DFT results

Zn adatom on Al(111)
functional: r²SCAN+rVV10
closest Al separation at the diffusion saddle point (lowest-barrier hop): 2.55 Å
adatom height at the transition state of the easiest hop, relative to the clean surface's outermost atom: 1.99 Å
Hirshfeld spin moment (absolute value) of the diffusing adatom at the top of the lowest hopping barrier: 0.00 Bohr magnetons